Calculated properties

- HgGeSe in Imm2: HSE06 calculated band gap 0.00 eV
- Ba2WO5 in Pnma: r²SCAN depth of the self-trapped hole's level 2.33 eV, hole self-trapping energy 0.96 eV
- ZrTa2Al4 in I4/mmm, (100) surface: r²SCAN surface energy 2.10 J/m2
- Al16Si8Se7S in I-4: r2SCANh calculated band gap 1.88 eV
- MgB4 in Pnma: HSE06 with spin-orbit coupling where it matters, averaged at 300 K, over all directions mean hole mass in HSE06 0.30 mₑ
- Ca16Ge15SiO48 in P-1, (112) surface: r²SCAN surface energy 1.34 J/m2
- FePd4 in I4/m, (121) surface: RPBE adsorption energy of H by RPBE -0.37 eV, adsorption energy of OH by RPBE 0.26 eV, adsorption energy of H less that of OH by RPBE -0.63 eV
- DyAsTe in Pnma: HSE06+D3 formation energy -1.48 eV/atom
- NiMnV4O12 in P-1, (001) surface: r2SCAN+U surface energy 0.61 J/m2
- Cu2BeGeS4 in I-4: the study of doping limits (r2SCAN+rVV10, against HSE06's band edges) p-type doping limit above the valence-band top 0.07 eV, n-type doping limit below the conduction-band bottom 1.046 eV
- TaS5 in P21/m, (001) surface: r2SCAN+D4 work function 4.92 eV
- BaSnS3 in Pnma, (112) surface: r2SCAN+rVV10 surface energy 0.57 J/m2
- Ca3Mn2Ir2O12 in P1, neutral O vacancy: r²SCAN change of the net moment by a vacancy 2 μB
- ZrPdZn in P63/mmc: r²SCAN volume 16.6 Å³/atom
- BiPt2Te3 in P-3m1, (0001) surface: r2SCAN+rVV10 surface energy 0.39 J/m2
- CaCrF6 in R-3: r2SCAN+U (remark: the magnetic order is undecided) magnetic moment 0.25 μB/atom
- NiGe(BO3)2 in R-3: r2SCAN+U volume 8.6 Å³/atom
- NbS3-I, (001) surface: r2SCAN+D4 ionization potential 5.05 eV
- NaMo3Te3 in P63/m: r²SCAN formation energy -0.50 eV/atom
- Ca2Ti3O8 in C2/m, Ag_i center: r²SCAN (remark: may include the filling of a band) binding energy of one added Ag atom -3.78 eV
- Ba2ZnTeO6 in Fm-3m: HSE06 calculated least direct gap 2.76 eV, density 6.94 g/cm³, energy above competing phases -25 meV/atom
- Mn3NiP2 in Pmc21: r²SCAN magnetic moment 0.83 μB/atom
- MgTi3Co4 in R-3m, (11-20) surface: r²SCAN (remark: on (11−20), N next to Ti, H to Co, Mg and Ti) energy of NH3's fragments side by side in r2SCAN -2.21 eV
- alpha-quartz BeF2 in P3121, (01-12) surface: r2SCAN+rVV10 surface energy 0.92 J/m2